Calculated properties

Task: estimate the SCAN result for Ag4Hg2Sn2Se3S5 (P1) (remark: doubtful: it includes the strain energy of another functional's geometry).
Answer: energy relative to the composition-weighted average of Ag₂HgSnSe₄ and Ag₂HgSnS₄ in their Pmn21 forms 0.376 meV per atom

Task: estimate the MS-PBEl result for Ag₄Hg₂Sn₂Se₇S (Pm) (remark: doubtful: it includes the strain energy of another functional's geometry).
Answer: energy relative to the composition-weighted average of Ag₂HgSnSe₄ and Ag₂HgSnS₄ in their Pmn21 forms 0.308 meV per atom